First-principles data

| crystal | case | functional | result |
|---|---|---|---|
| Cu in place of one Ta atom 0.9 Å below the N-terminated ε-TaN(10-11) surface | - | rev-vdW-DF2 | height of the copper atom over the uppermost atoms of the pristine surface -1.20 Å; off-site relaxation distance of copper 0.39 Å; Cu–N NN distance 2.01 Å; net Bader charge of Cu 0.19 e; maximum displacement of the host atoms 1.18 Å |
| substitutional Cu impurity at a lattice site 4.6 Å beneath the (110) surface of Ta | - | rev-vdW-DF2 | height of the copper atom over the uppermost atoms of the pristine surface -4.59 Å; off-site relaxation distance of copper 0.01 Å; Cu–Ta NN distance 2.83 Å; net Bader charge of Cu -0.68 e; maximum displacement of the host atoms 0.07 Å |
| one copper atom incorporated on the silicon sublattice of CoSi2 at 1.9 Å below the Co/Si-terminated (110) face | - | rev-vdW-DF2 | height of the copper atom over the uppermost atoms of the pristine surface -1.90 Å; off-site relaxation distance of copper 0.03 Å; Cu–Co NN distance 2.44 Å; Cu–Si NN distance 2.44 Å; net Bader charge of Cu -0.01 e; maximum displacement of the host atoms 0.23 Å |
| one Cu atom filling a single Al vacancy in the top atomic layer of the Al-terminated (100) facet of RuAl | - | rev-vdW-DF2 | height of the copper atom over the uppermost atoms of the pristine surface 0.20 Å; off-site relaxation distance of copper 0.20 Å; Cu–Ru NN distance 2.57 Å; Cu–Al NN distance 2.94 Å; net Bader charge of Cu -0.06 e; maximum displacement of the host atoms 0.06 Å |
| Cu_Mo in MoSi2(110) (tetragonal, Mo/Si termination, site depth 0.1 Å) | - | rev-vdW-DF2 | height of the copper atom over the uppermost atoms of the pristine surface -0.30 Å; off-site relaxation distance of copper 0.20 Å; Cu–Si NN distance 2.43 Å; net Bader charge of Cu -0.18 e; maximum displacement of the host atoms 0.09 Å |
| one Cu atom filling a single Si vacancy in the top atomic layer of the Si-terminated (011) facet of IrSi | axis convention b < a < c | rev-vdW-DF2 | height of the copper atom over the uppermost atoms of the pristine surface 0.21 Å; off-site relaxation distance of copper 0.23 Å; Cu–Si NN distance 2.53 Å; Cu–Ir NN distance 2.56 Å; net Bader charge of Cu 0.18 e; maximum displacement of the host atoms 0.22 Å |
| one Cu solute atom at a substitutional site 1.9 Å under the FM Co(0001) surface | - | rev-vdW-DF2 | height of the copper atom over the uppermost atoms of the pristine surface -1.97 Å; off-site relaxation distance of copper 0.03 Å; Cu–Co NN distance 2.46 Å; net Bader charge of Cu -0.07 e; change in the slab's magnetic moment -1.7 μB; maximum displacement of the host atoms 0.03 Å |
| substitutional Cu at the W site 5.1 Å below the Si-terminated (112) surface of tetragonal WSi2 | - | rev-vdW-DF2 | height of the copper atom over the uppermost atoms of the pristine surface -5.15 Å; off-site relaxation distance of copper 0.04 Å; Cu–Si NN distance 2.58 Å; net Bader charge of Cu -0.01 e; maximum displacement of the host atoms 0.12 Å |
| substitutional Cu impurity at a lattice site 3.1 Å beneath the (100) surface of W | - | rev-vdW-DF2 | height of the copper atom over the uppermost atoms of the pristine surface -3.14 Å; off-site relaxation distance of copper 0.08 Å; Cu–W NN distance 2.67 Å; net Bader charge of Cu -0.20 e; maximum displacement of the host atoms 0.07 Å |